According to transition-state theory on r2SCAN+rVV10, bis(2,4-dimethylpentadienyl)ruthenium adsorbed on a full inhibitor layer of acetylacetone (enol) (bound by Hacac + NH2* → C5H7O2* + NH3; 3.4 per nm²), less one molecule per cell, on amorphous Si3N4 surface with 4.3 NH2 nm⁻² and 4.3 NH nm⁻² (A = 1.16 nm², P = 10 Pa) (remark: not checked against measurements; one patch of a glass that a learned potential made; the slab has a lower form; with estimated vibrations) has a base-10 logarithm of the equilibrium fractional coverage of the intact adsorbate at 250 °C, without reactions of -7.6. According to transition-state theory on r2SCAN+rVV10, trimethylindium adsorbed on a full inhibitor layer of (dimethylamino)trimethylsilane (bound by SiMe3(NMe2) → SiC5H14N* + ½ H2; 2.0 per nm²) on clean molybdenum (110) surface (A = 1.54 nm², P = 10 Pa) (remark: not checked against measurements; with estimated vibrations) has a base-10 logarithm of the equilibrium fractional coverage of the intact adsorbate at 250 °C, without reactions of -8.2. According to transition-state theory on ωB97M-V//r2SCAN+rVV10, bis(ethylcyclopentadienyl)ruthenium adsorbed on a full inhibitor layer of HCOOH (bound by HCOOH + OH* → CHO2* + H2O; 4.1 per nm²), less one molecule per cell, on amorphous SiO2 film surface with an areal OH density of 4.1/nm² (A = 1.45 nm², P = 10 Pa) (remark: not checked against measurements; one patch of a glass that a learned potential made; the slab has a lower form; with estimated vibrations) has a base-10 logarithm of the equilibrium fractional coverage of the intact adsorbate at 250 °C, without reactions of -6.0. At the transition-state theory on optB88-vdW//r2SCAN+rVV10 level, tricarbonyl(trimethylenemethane)ruthenium adsorbed on a full inhibitor layer of pyridine (bound by pyridine → pyridine*; 2.5 per nm²), less one molecule per cell, on clean ruthenium (0001) surface (A = 1.57 nm², P = 10 Pa) (remark: not checked against measurements; with estimated vibrations) shows a base-10 logarithm of the equilibrium fractional coverage of the intact adsorbate at 250 °C, without reactions of 0.0. At the transition-state theory on r2SCAN+rVV10 level, MoO2Cl2 adsorbed on a full inhibitor layer of butanethiol (bound by BuSH + OH* → C4H9S* + H2O; 3.0 per nm²), less one molecule per cell, on hydroxylated monoclinic ZrO2(-111), with 4.5 bridging OH per nm² (1.33 nm² cell, gas at 10 Pa) (remark: not checked against measurements; with estimated vibrations) shows a base-10 logarithm of the equilibrium fractional coverage of the intact adsorbate at 400 °C, without reactions of 0.0. According to transition-state theory on optB88-vdW//r2SCAN+rVV10, bis(cyclopentadienyl)dimethylhafnium adsorbed on a full inhibitor layer of (dimethylamino)trimethylsilane (bound by SiMe3(NMe2) + H* → SiC3H9* + C2H7N; 2.5 per nm²), less one molecule per cell, on amorphous HfO2 film surface with an areal OH density of 6.7/nm² (A = 1.19 nm², P = 10 Pa) (remark: not checked against measurements; one patch of a glass that a learned potential made; with estimated vibrations) has a base-10 logarithm of the equilibrium fractional coverage of the intact adsorbate at 250 °C, without reactions of -2.5. At the transition-state theory on r2SCAN+rVV10 level, RuO4 adsorbed on a full inhibitor layer of thiophene (bound by thiophene → C4H3S* + ½ H2; 3.9 per nm²) on bare TiN(100) (1.78 nm² cell, gas at 10 Pa) (remark: not checked against measurements; its electronic state is in doubt; with estimated vibrations) shows a base-10 logarithm of the equilibrium fractional coverage of the intact adsorbate at 250 °C, without reactions of 0.0. According to transition-state theory on rev-vdW-DF2//r2SCAN+rVV10, tetrakis(dimethylamido)hafnium adsorbed on a full inhibitor layer of isopropanol (bound by iPrOH → C3H7O* + ½ H2; 4.0 per nm²), less one molecule per cell, on clean tungsten (110) surface (A = 1.48 nm², P = 10 Pa) (remark: not checked against measurements; with estimated vibrations) has a base-10 logarithm of the equilibrium fractional coverage of the intact adsorbate at 250 °C, without reactions of -10.3.